Simulation summary

reaction Ir(MeCp)(chd)(g) + 6 NH3(g) → Ir(s) + C6H6(g) + 6 HCN(g) + 21/2 H2(g), chd: 1,3-cyclohexadiene by rev-vdW-DF2 (remark: this method missed its lab check, putting depositions too far uphill) -> reaction energy (electronic) 12.05 eV, reaction free energy at 200 °C with each gas at 1 bar 2.87 eV, reaction free energy at 300 °C with each gas at 1 bar 1.46 eV, reaction free energy at 400 °C with each gas at 1 bar 0.03 eV